DFT results

Ru2B3 [P63/mmc], neutral Ru vacancy, 40-atom cell by r2SCAN → average outward relaxation of the first-neighbor shell around the defect -0.073 Å, max. displacement of host atoms 0.098 Å
ScInGaAlN4 [Pm] by PBE → atomic volume 13.1 Å3/atom
Tl (thallium), slab cut parallel to the (0001) plane, about 14 Å thick, with In for the outermost Tl by PBE → near-Fermi-level density of states (DOS, window half-width ≈ 0.2 eV) 0.561 states/eV per atom
WTaN2(11-20) surface [P-6m2], 4.3 Å film by PBE → work function φ 3.69 eV
PdP2 [C2/c], (001) surface, 7.5 Å film by HSE06 (remark: doubtful: the step to a band edge, which was taken from another method's bands, may not hold here) → work function φ 5.15 eV
V4TiSi3(101) surface [I4/mcm], 4.2 Å film by r2SCAN → calculated band gap 0.00 eV
Al16Ir7Ti6 [Fm-3m], Ge substitutional on Al (9-fold site), 1 in 16 by PET-MAD-S 1.6 (machine-learned potential) → substitution energy 0.30 eV
alpha-vanadium pentoxide [Pmmn], 2D sheet, 1 layer by r2SCAN+D3(BJ) → cleavage energy 0.47 J/m²